First-principles data

RaNa2As2 in I4/mmm; HSE06 with spin-orbit coupling; excess of the least direct gap over the band gap by HSE06 with spin-orbit coupling: 0.12 eV; narrowing of HSE06's band gap by spin-orbit coupling: 0.01 eV
Cd2MgS3 in Imm2; HSE06 with spin-orbit coupling; excess of the least direct gap over the band gap by HSE06 with spin-orbit coupling: 0.00 eV; narrowing of HSE06's band gap by spin-orbit coupling: 0.01 eV
CsZn4As3 in P4/mmm; HSE06 with spin-orbit coupling; excess of the least direct gap over the band gap by HSE06 with spin-orbit coupling: 0.00 eV; narrowing of HSE06's band gap by spin-orbit coupling: 0.11 eV
AuAgSr2P2 in Pmma; HSE06 with spin-orbit coupling; excess of the least direct gap over the band gap by HSE06 with spin-orbit coupling: 0.00 eV; narrowing of HSE06's band gap by spin-orbit coupling: -0.02 eV